Computed values

r2SCAN+rVV10 predicts that TaSeCl3 (Cmce) has a cell volume per atom of 25.7 Å^3/atom. r²SCAN gives CsTaWO6 (cesium tantalum tungsten oxide) (Ima2) (non-spin-polarized) a computed direct band gap of 3.78 eV. r²SCAN gives the Li-Ba-Sn compound LiBaSn3 (R-3m) a cell volume per atom of 31.2 Å^3/atom. PBEsol with the coupling to phonons gives the Nb-Be compound NbBe5 (P6/mmm) a Sommerfeld constant γ of 7.93 mJ/(mol K²).